First-principles data

GGA-PBE run on Eu2OTe (R-3m), +2.4% uniaxial strain along [11-20], other dimensions held finished: ⟨d_NN⟩ = 2.763 angstrom, minimum first-shell distance around O = 2.629 angstrom, distance from oxygen to the furthest atom in its first coordination sphere = 2.720 angstrom
GGA-PBEsol run on Ga2InAl3N6 (P3m1, trigonal), lattice fixed to that of Sc3InGa2N6 finished: ⟨d_NN⟩ = 1.997 angstrom, average Al-site bond length (4 nearest neighbors) = 2.025 angstrom
r²SCAN run on AlScLa2O6 (I4/m, tetragonal), +3% biaxial strain in (001), no Poisson relaxation finished: ⟨d_NN⟩ = 2.066 angstrom, minimum first-shell distance around La = 2.512 angstrom, distance from lanthanum to the furthest atom in its first coordination sphere = 2.846 angstrom
GGA-PBE run on indium monobismuthide (InBi) (P6_3mc, hexagonal), lattice fixed to that of InSb finished: ⟨d_NN⟩ = 2.871 angstrom, average Bi-site bond length (4 nearest neighbors) = 2.873 angstrom
GGA-PBEsol run on InAlAsBi (Pmm2, orthorhombic), lattice fixed to that of InAlAsSb finished: ⟨d_NN⟩ = 2.572 angstrom, average Bi-site bond length (4 nearest neighbors) = 2.739 angstrom
GGA-PBEsol run on W2BSi (P-6m2, hexagonal), lattice fixed to that of W2CSi finished: ⟨d_NN⟩ = 2.295 angstrom, average B-site bond length (6 nearest neighbors) = 2.222 angstrom
r²SCAN run on In2AlGa3N6 (P31m, trigonal), +3% uniaxial deformation along [1-100], cell otherwise fixed finished: ⟨d_NN⟩ = 1.964 angstrom, minimum first-shell distance around Ga = 1.950 angstrom, distance from gallium to the furthest atom in its first coordination sphere = 2.031 angstrom
GGA-PBE run on iron(III) phosphate-II, +2% biaxial strain in (001), no Poisson relaxation finished: ⟨d_NN⟩ = 1.616 angstrom, minimum first-shell distance around O = 1.541 angstrom, distance from oxygen to the furthest atom in its first coordination sphere = 1.578 angstrom
GGA-PBEsol run on CrMnSeTe (P3m1), on the lattice of CrFeSeTe finished: ⟨d_NN⟩ = 2.555 angstrom, average Mn-site bond length (8 nearest neighbors) = 2.618 angstrom
GGA-PBEsol run on MoNbCr2N4 (P3m1, trigonal), +1.5% biaxial strain in (0001), no Poisson relaxation finished: ⟨d_NN⟩ = 2.091 angstrom, minimum first-shell distance around Cr = 2.038 angstrom, distance from chromium to the furthest atom in its first coordination sphere = 2.091 angstrom
rev-vdW-DF2 run on SnGe3Te4 (Pm, monoclinic), -3% biaxial strain in (001), no Poisson relaxation finished: ⟨d_NN⟩ = 2.811 angstrom, minimum first-shell distance around Sn = 2.993 angstrom, distance from tin to the furthest atom in its first coordination sphere = 3.185 angstrom
GGA-PBEsol run on LaB6 (Pm-3m), on the lattice of SrB6 finished: ⟨d_NN⟩ = 1.870 angstrom, average La-site bond length (24 nearest neighbors) = 3.068 angstrom
GGA-PBE run on yttrium orthotantalate (YTaO4) (P2_1/c, monoclinic), lattice fixed to that of LaTaO4 finished: ⟨d_NN⟩ = 2.010 angstrom, average Y-site bond length (8 nearest neighbors) = 2.586 angstrom
GGA-PBEsol run on Al8P3As5 (R3m, rhombohedral), +2% biaxial strain in (0001), no Poisson relaxation finished: ⟨d_NN⟩ = 2.438 angstrom, minimum first-shell distance around As = 2.475 angstrom, distance from arsenic to the furthest atom in its first coordination sphere = 2.477 angstrom
r²SCAN run on KCsGe2Br6 (Pm, monoclinic), -3% uniaxial deformation along [100], cell otherwise fixed finished: ⟨d_NN⟩ = 2.689 angstrom, minimum first-shell distance around Ge = 2.475 angstrom, distance from germanium to the furthest atom in its first coordination sphere = 2.500 angstrom
GGA-PBE run on AlMgNi6C2 (P4/mmm, tetragonal), +3% biaxial strain in (001), no Poisson relaxation finished: ⟨d_NN⟩ = 2.079 angstrom, minimum first-shell distance around Al = 2.616 angstrom, distance from aluminum to the furthest atom in its first coordination sphere = 2.762 angstrom